Simulation summary

[r2SCAN+rVV10] FrMgI3 [P63/mmc]: shear modulus = 6.4 GPa, Young's modulus = 16.8 GPa, Poisson ratio = 0.32, density = 5.12 g/cm³, hydrostatic bulk modulus = 15.2 GPa, universal anisotropy index = 3.6
[r2SCAN] Mg₃Ca₃Sr [Cmmm]: wavelength (dip in reflectance) = 420 nm, reflectance (dip in reflectance) = 51 %
[r2SCAN] CuTi₂N [Cmcm]: colour CIELAB (L*) = 78, colour CIELAB (a*) = -1, colour CIELAB (b*) = 4, colour CIELAB (C*) = 4
[r2SCAN] Pt₄Rh₅ [I4/mmm]: interband ε2 (0.5 eV) = 114, interband ε2 (0.75 eV) = 73, interband ε2 (1 eV) = 56, interband ε2 (1.25 eV) = 46, interband ε2 (1.5 eV) = 40, interband ε2 (2 eV) = 26
[r2SCAN+U] VO₄Se [P2₁/c]: net moment = 0.17 μB per atom
[r2SCAN] Ni₇Fe₅ [C2/m]: elastic constant (C44) = 84.6 GPa, elastic constant (C55) = 44.1 GPa, elastic constant (C66) = 91.1 GPa, elastic constant (C15) = 3.3 GPa, elastic constant (C25) = -9.4 GPa, elastic constant (C35) = 7.0 GPa
[r2SCAN] Mo₄ZrY [F4̄3m]: volume = 18.9 Å³ per atom
[r2SCAN+rVV10] ReTlCl₄ [P1̄]: energy of formation = -1.01 eV per atom
[r2SCAN] IrNi₄Ti [F4̄3m]: interband ε2 (0.5 eV) = 125, interband ε2 (0.75 eV) = 113, interband ε2 (1 eV) = 62, interband ε2 (1.25 eV) = 40, interband ε2 (1.5 eV) = 39, interband ε2 (2 eV) = 37
[r2SCAN] SnNi₂Ge [Pbcm]: plasma frequency = 5.63 eV, rms Fermi velocity = 6.21 ×10⁵ m/s, resistivity times mean free path = 11.0 ×10⁻¹⁶ Ω m², lowest plasma frequency = 4.92 eV, highest plasma frequency = 6.66 eV, resistivity times mean free path along best axis = 8.46 ×10⁻¹⁶ Ω m²
[r2SCAN] TaCrRh6 [P4/mmm]: mean Bader charge (Ta) = 1.60 e, mean Bader charge (Cr) = 1.02 e, mean Bader charge (Rh) = -0.44 e
[r2SCAN] MnCrNb₂ [P4/mmm]: net moment = 0.15 μB per atom
[r2SCAN] Ga₅ZnTi₄ [P4/m]: quadrupole coupling size (Zn) = 15.3 MHz, highest NQR line (Zn) = 4.60 MHz
[r2SCAN+rVV10 shifted to the HSE06 gap] Ba2SiSe3S [P21/m]: refractive index at long wavelengths = 2.28, electronic permittivity = 5.22, refractive index at 589 nm = 2.39, birefringence at long wavelengths = 0.047, birefringence at 589 nm = 0.054, Abbe number = 16
[r2SCAN+rVV10] C₆H₈CdN₁₀O₂ [Fdd2]: distance to the next valence band = 0.00 eV
[r2SCAN+U+rVV10] CrNiCl₆ [P3̄1m]: states at the Fermi level per eV per atom of its element (Ni 3d) = 0.51, states at the Fermi level per eV per atom of its element (Cr 3d) = 0.44, states at the Fermi level per eV per atom of its element (Cl 3p) = 0.56
[r2SCAN] ReLi₃O₄ [P2/c]: volume = 8.5 Å³ per atom
[HSE06] MnCu₂O₄ [Fddd]: calculated band gap = 0.00 eV
[r2SCAN] Sn₂Sc₂La₂O [I4/mmm]: interband ε2 (3 eV) = 11, interband ε2 (5 eV) = 7.3
[r2SCAN] Mg4PdAu2 [R-3m] (remark: metallic, and in good metals electrons carry most of the heat): bulk over shear modulus = 2.22, longitudinal sound speed = 4.06 km/s, transverse sound speed = 2.15 km/s, mean sound speed = 2.41 km/s, Debye temperature = 271 K, minimum lattice thermal conductivity = 0.66 W/(m K)
[HSE06] Y2Te2Se [Ibam]: calculated least direct gap = 0.77 eV, calculated band gap with spin-orbit coupling = 0.31 eV, calculated least direct gap with spin-orbit coupling = 0.76 eV
[r2SCAN] AlFe₃Ti₂ [P6₃/mmc]: electrons per atom (filled shells, Ti 3d) = 2.9, band centre from the Fermi level (filled shells, Ti 3d) = -1.71 eV, electrons per atom (filled shells, Fe 3d) = 6.8, band centre from the Fermi level (filled shells, Fe 3d) = -2.35 eV, electrons per atom (filled shells, Al 3p) = 2.7, band centre from the Fermi level (filled shells, Al 3p) = -3.07 eV
[r2SCAN] PdNiMgY [F4̄3m]: interband ε2 (0.5 eV) = 84, interband ε2 (0.75 eV) = 25, interband ε2 (1 eV) = 14, interband ε2 (1.25 eV) = 11, interband ε2 (1.5 eV) = 10, interband ε2 (2 eV) = 8.7
[r2SCAN+rVV10] GaTlRb₂Br₄ [P2/m]: mean electron mass = 0.49 electron masses